Computed values

formula & symmetry & functional & ΔE$_f$ [eV atom⁻¹] \\
\hline
C$_{10}$H$_{12}$Br$_2$CuN$_4$O$_2$ & P$\bar{1}$ & r2SCAN+rVV10 & -0.17 \\